Simulation summary

| Formula | Symmetry | Method | Mass per unit volume [g/cm^3] | Decomposition energy ΔEd (compound minus competing phases) [meV atom⁻¹] | Cohesive energy Ec [eV/atom] | Fermi-level density of states [per eV per atom] |
|---|---|---|---|---|---|---|
| NaSn | R-3m | r2SCAN | 3.94 | 66 | 2.37 | 0.14 |
| TaNb7Mn16Sn8 | F-43m | r2SCAN | 8.19 | 36 | 4.17 | 0.42 |